Calculated properties

formula	symmetry	functional	net moment [μB/atom]
cesium strontium tin oxide (Cs2SrSnO3)	P21/m, No. 11	r2SCAN	0.00
silver magnesium aluminum telluride (AgMg2AlTe4)	I-4, No. 82	r2SCAN+rVV10	0.00
Y2MnO5	C2/m	PBEsol	0.00
chromium fluoride (Cr2F5)	C2/c, No. 15	r2SCAN+U	0.00
ordered SnSe0.2S0.8	Cmc21, No. 36	r2SCAN	0.00
MgSnO2F2	Pca21, No. 29	r2SCAN	0.00
Na8Pd4TeS7	P1, No. 1	rev-vdW-DF2	0.00
Ta2NbN5	Cmcm	r2SCAN	0.00
copper zinc selenide (CuZnSe2)	R3m, No. 160	PBEsol	0.00
cesium mercury selenide (Cs2Hg3Se4)	Ibam, No. 72	r2SCAN+rVV10	0.00
intermetallic Ti3MoZn	I4mm, No. 107	r2SCAN	0.00
Sr6YAl(BO3)6	R-3, No. 148	r2SCAN	0.00
CuInCr4S8	F-43m	r2SCAN	0.00
K3Na2LiAsP17	P1	HSE06	0.00
CuGe3Si	P-3m1, No. 164	SCAN	0.00
LaSiAs2P	P21, No. 4	r2SCAN0	0.00
copper gold tungsten telluride (CuAuWTe4)	I222, No. 23	r2SCAN	0.00
wurtzite MnO	-	r2SCAN	0.00
Ni4Be5Si2	P-3m1	PBEsol	0.00
V3(O2)F13	C2, No. 5	r2SCAN+U+rVV10	0.00
CaCeNb2O8	C2	PBEsol	0.00
indium chloride (InCl)	Fm-3m, No. 225	r2SCAN	0.00
copper aluminum oxide (Cu2AlO3)	Pmmn, No. 59	r2SCAN+U+rVV10	0.00
MgSb2Se2S2	C2/m, No. 12	r2SCAN	0.00
copper indium sulfide (Cu3InS4)	I-42m, No. 121	r2SCAN	0.00
Mg2ZnO3	P-3m1	HSE06	0.00
strontium lanthanum oxide (Sr2LaO3)	Immm, No. 71	r2SCAN+rVV10	0.00
Ni4SiB	Pnma, No. 62	r2SCAN	0.00
Ge2SiSe3	P21/m, No. 11	r2SCAN+rVV10	0.00
intermetallic LaAg8Al4	I4/mmm, No. 139	r2SCAN	0.00
Y4Mg3In14Sn3N24	P3, No. 143	HSEsol	0.00
barium uranium oxide (Ba2UO5)	Pnma, No. 62	r2SCAN+U	0.00